With r2SCAN+rVV10, we obtain for KRaGaTe5 [I4/mcm] an average volume per atom of 35.2 Å3/atom. Calculations on NaLi5F6 [P-3m1] with r²SCAN yield an average volume per atom of 8.6 Å3/atom.